Computed values

Formula & Symmetry & Functional & Enthalpy of formation [eV per atom] \\
\hline
InGaSSe & R3m & MACE-MPA-0+D3(BJ) (machine-learned potential) & -0.57 \\
ScIn$_3$O$_6$ & R3 & SevenNet-0+D3(BJ) (machine-learned potential) & -2.16 \\